DFT results

When La4Zn2N (space group C2/m) is calculated with r²SCAN, the plasma frequency is 2.86 eV, the rms Fermi velocity is 3.31 ×10⁵ m/s, the resistivity times mean free path is 21.0 ×10⁻¹⁶ Ω m², the lowest plasma frequency is 2.41 eV, the highest plasma frequency is 3.45 eV and the resistivity times mean free path along best axis is 15.0 ×10⁻¹⁶ Ω m².
When Fr2KGa9 (space group I-4m2) is calculated with r²SCAN, the field gradient Vzz (Fr) is -16.8 ×10²¹ V/m², the field gradient's asymmetry (Fr) is 0.24, the field gradient Vzz (K) is -1.48 ×10²¹ V/m², the field gradient's asymmetry (K) is 0.00, the quadrupole coupling size (K) is 2.15 MHz and the highest NQR line (K) is 1.08 MHz.
We ran r²SCAN on Ca2AgAl3 (space group P6_3/mmc) and found that its electrons per atom (filled shells, Ag 4d) is 9.7, its band centre from the Fermi level (filled shells, Ag 4d) is -5.54 eV, its electrons per atom (filled shells, Al 3p) is 2.8 and its band centre from the Fermi level (filled shells, Al 3p) is -2.68 eV.
We ran r²SCAN on TiFeCuSn (space group F-43m) and found that its states at the Fermi level is 0.39 per eV per atom.
We ran r²SCAN on VMnAl2 (space group F-43m) and found that its reflectance (450 nm) is 43 %, its reflectance (550 nm) is 47 %, its reflectance (633 nm) is 55 % and its reflectance (650 nm) is 57 %.
We ran r²SCAN on BiMg2SbO6 (space group R3) and found that its elastic constant (C11) is 251 GPa, its elastic constant (C12) is 107 GPa, its elastic constant (C13) is 81.0 GPa, its elastic constant (C33) is 192 GPa, its elastic constant (C44) is 68.7 GPa and its elastic constant (C14) is 5.5 GPa.
We ran r²SCAN on Fe5Ni6Ga (space group Immm) and found that its bulk modulus is 185 GPa.
We ran r2SCAN shifted to the HSE06 gap + SOC on LiInI4 (space group P2_1/c) and found that its refractive index at long wavelengths is 2.09, its electronic permittivity is 4.36, its refractive index at 589 nm is 2.20, its birefringence at long wavelengths is 0.088, its birefringence at 589 nm is 0.110 and its Abbe number is 11.
When Mg3Zn8Sn (space group P3m1) is calculated with r²SCAN, the mean Bader charge (Mg) is 1.56 e, the mean Bader charge (Zn) is -0.55 e and the mean Bader charge (Sn) is -0.31 e.
We ran r²SCAN on Co4Ni3 (space group Immm) and found that its colour CIELAB (L*) is 83, its colour CIELAB (a*) is 2, its colour CIELAB (b*) is -3 and its colour CIELAB (C*) is 3.
We ran r2SCAN+rVV10 shifted to the HSE06 gap on Bi3OBr7 (space group P3m1) and found that its refractive index at 589 nm (across c) is 2.50 and its refractive index at 589 nm (along c) is 2.40.
We ran r2SCAN+rVV10 on C7H9BrClNO4 (space group P-1) and found that its electron mass (at 23° from the normal to the bc plane) is 2.9 m_e and its electron mass (at 10° from [1−10]) is 3.9 m_e.